Calculated properties

| Crystal | Space group | Case | Theory | Result |
|---|---|---|---|---|
| In5Ga2P5As2 | R3m | +1.5% biaxial strain in the (0001) plane | PET-MAD-S 1.6 (machine-learned potential) | min. optical phonon freq. at Γ (imag. as negative) 30.19 cm⁻¹ |
| Cs2K3LiF6 | C2 | - | PBEsol | min. optical phonon freq. at Γ (imag. as negative) -117.7 cm⁻¹; average ε∞ 2.182; long-wavelength refractive index n∞ averaged over polarisation directions 1.477 |
| MnAl | P4/mmm | at 5 GPa | BEEF-vdW | min. optical phonon freq. at Γ (imag. as negative) 345.0 cm⁻¹ |
| Cu2AgB | R3m | - | PET-OMat-S (machine-learned potential) | min. optical phonon freq. at Γ (imag. as negative) 68.45 cm⁻¹ |
| Pt2Al | I4/mmm | - | PBEsol | min. optical phonon freq. at Γ (imag. as negative) 72.65 cm⁻¹; phonon-limited basal-plane resistivity at 300 K 4.329 micro-ohm cm; 300 K lattice-scattering resistivity along c 6.425 micro-ohm cm; λe-ph 0.250; electron mean free path at 300 K 19.47 nm |
| CuNi2Co3 | P4/mmm | - | MACE-MPA-0 (machine-learned potential) | min. optical phonon freq. at Γ (imag. as negative) 106.8 cm⁻¹ |
| AlZrCN | R3m | - | MACE-MPA-0 (machine-learned potential) | min. optical phonon freq. at Γ (imag. as negative) 160.2 cm⁻¹ |
| In2Ga2N3Sb | R3m | at 4 GPa | PET-OMat-S (machine-learned potential) | min. optical phonon freq. at Γ (imag. as negative) 30.59 cm⁻¹ |
| 1T-vanadium(IV) selenide | P-3m1 | -1% uniaxial strain along [0001] | r²SCAN+D3(BJ) | min. optical phonon freq. at Γ (imag. as negative) 126.3 cm⁻¹ |
| ZnNb2B6 | P6/mmm | - | PET-OMat-S (machine-learned potential) | min. optical phonon freq. at Γ (imag. as negative) 96.95 cm⁻¹ |
| Na2CaHfTe4 | P2/m | at 4 GPa | HSE06 | min. optical phonon freq. at Γ (imag. as negative) 48.84 cm⁻¹ |
| AuGa | P63/mmc | on the lattice of AuSn | r²SCAN | min. optical phonon freq. at Γ (imag. as negative) -43.19 cm⁻¹ |
| Th3As4 | R-3m | - | PET-OMat-S (machine-learned potential) | min. optical phonon freq. at Γ (imag. as negative) 53.69 cm⁻¹ |
| rutile SnO2 | P42/mnm | - | rev-vdW-DF2 | min. optical phonon freq. at Γ (imag. as negative) 96.05 cm⁻¹ |
| Fe2CoPtNi2 | P4mm | - | PET-OMat-S (machine-learned potential) | min. optical phonon freq. at Γ (imag. as negative) 75.27 cm⁻¹ |
| Ba2SrCaS4 | P2/m | - | HSE06 | min. optical phonon freq. at Γ (imag. as negative) 69.43 cm⁻¹ |
| Zn4SeTe3 | P3m1 | - | Stillinger-Weber (force field) | min. optical phonon freq. at Γ (imag. as negative) 44.67 cm⁻¹ |
| SnHfSi2O8 | P2/m | - | PBEsol | min. optical phonon freq. at Γ (imag. as negative) 113.3 cm⁻¹; average ε∞ 4.196; long-wavelength refractive index n∞ averaged over polarisation directions 2.049 |
| Ca4Au4Bi3As | Imm2 | - | PBEsol | min. optical phonon freq. at Γ (imag. as negative) -36.17 cm⁻¹ |
| Si3C | Imm2 | - | r²SCAN | min. optical phonon freq. at Γ (imag. as negative) 75.87 cm⁻¹ |
| Ti2CSb | R-3m | - | PET-OMat-S (machine-learned potential) | min. optical phonon freq. at Γ (imag. as negative) 90.52 cm⁻¹ |
| GeSi10C | P3m1 | +0.75% biaxial strain in the (11-20) plane | GFN1-xTB (tight binding) | min. optical phonon freq. at Γ (imag. as negative) 47.70 cm⁻¹ |
| InAl2PAs2 | Imm2 | - | PBEsol | min. optical phonon freq. at Γ (imag. as negative) 74.88 cm⁻¹; orientation-averaged phonon thermal conductivity at 300 K 22.64 W/(m K); orientation-averaged phonon thermal conductivity at 300 K for isotopically pure material 22.69 W/(m K) |
| Mn2Ge3S2Se3 | R3m | at 0.5 GPa | PBEsol | min. optical phonon freq. at Γ (imag. as negative) 35.81 cm⁻¹ |